## α-cristobalite SiO2(101) with 4.9 single silanols per nm², loss peak (mostly the O-H stretch of weakly hydrogen-bonded OH bonded to Si; the lower in wavenumber of 2 such) in the infrared difference spectrum (after less before, reacting groups only, field normal to the surface, 20 cm-1 line width) of the step Mo(CO)6 → Mo(CO)5* + CO, 1.6 nm² cell
r²SCAN+rVV10 results
remark: such values missed their lab check in r2SCAN+rVV10; the product may have lower forms
harmonic wavenumber: 3693 cm-1